Computed values

Task: estimate the PET-OMat-S (machine-learned potential) result for Cu6Ni6Ag2Co (#42) (at a pressure of 6 GPa).
Answer: V/N 12 Å3/atom

Task: estimate the PET-OMat-S (machine-learned potential) result for In2PdY6 (#189).
Answer: V/N 28 Å3/atom

Q: What does r2SCAN meta-GGA give for Co3Ni3Cu (Cm)?
A: The ΔHf is 0.0 eV/atom.

Task: estimate the DFT (PBEsol) result for CuPdRh6 (#5).
Answer: DOS near EF (about ±0.4 eV) 1.353 states/eV per atom and energy measured from that of the C2/m ordering with an unlike-pair fraction of 50% 0.056 meV per atom